At the GGA-PBEsol level, a film with its surfaces parallel to the (10-10) planes of Hf2Ni4ZnGa (thickness ≈ 10 Å) shows a cell parameter a of 4.034 angstrom, a lattice parameter b of 7.887 angstrom, an average nearest-neighbor distance ⟨d_NN⟩ of 2.418 angstrom and a thickness t measured between outermost atomic centres of 9.126 angstrom.